Computed values

With GAM, we obtain for the (10-10) surface of ZrCu3 (space group P63/mmc) (9.7 Å film) (remark: doubtful: it includes the strain energy of another functional's geometry) a surface energy of 1.66 J m-2.
Calculations on a Cd2ZnTe3(100) slab (space group C2) (13.5 Å film) with r²SCAN+D4 yield a surface energy of 0.36 J m-2.
Calculations on a Sc2Sb(101) slab (space group P4/nmm) (11.0 Å film) with LDA (remark: doubtful: it includes the strain energy of another functional's geometry) yield a surface energy of 1.63 J m-2.
With PBEsol, we obtain for an ordered InP0.6As0.4(11-20) slab (space group R-3m) (3.9 Å film) a surface energy of 0.57 J m-2.
With HSE06, we obtain for an ordered BeSe0.5Te0.5(110) slab (space group I-42d) (5.7 Å film) a surface energy of 0.49 J m-2.
Calculations on a CdZn2Te3(010) slab (space group Imm2) (19.7 Å film) with vdW-DF2 (remark: doubtful: it includes the strain energy of another functional's geometry) yield a surface energy of 0.26 J m-2.
With PBEsol, we obtain for the (110) surface of Pd4CuIn (space group C2/m) (10.4 Å film) a surface energy of 1.79 J m-2.
Calculations on a Ta2PtAl3(10-10) slab (space group P6_3/mmc) (8.9 Å film) with PET-OMat-S (machine-learned potential) yield a surface energy of 1.82 J m-2.
Calculations on a B2 ScPt(110) slab (13.8 Å film) with r²SCAN yield a surface energy of 1.23 J m-2.
Calculations on a ZrCo2P2(11-20) slab (space group P-3m1) (7.3 Å film) with MS-PBEl (remark: doubtful: it includes the strain energy of another functional's geometry) yield a surface energy of 1.93 J m-2.
With PBEsol, we obtain for a CuIn2Se3Cl(010) slab (space group Cm) (10.2 Å film) a surface energy of 0.40 J m-2.
With LDA, we obtain for a Li2BaCaP2(11-20) slab (space group P-3m1) (4.4 Å film) (remark: doubtful: it includes the strain energy of another functional's geometry) a surface energy of 0.85 J m-2.